First-principles data

GW (G0W0@r²SCAN) run on InP3O9 (indium metaphosphate) (Cc) finished: computed band-gap energy = 8.28 eV; vs measured: InP3O9 (phase not stated): band gap 5.6 eV
r²SCAN+rVV10 run on C2H6O (Pc) finished: computed band-gap energy = 6.46 eV
r²SCAN+rVV10 run on SnHoRbBr6 (P312) (remark: 4f levels left out) finished: computed band-gap energy = 3.72 eV
HSE06 run on Sn2EuI6 (R-3m) finished: computed band-gap energy = 2.11 eV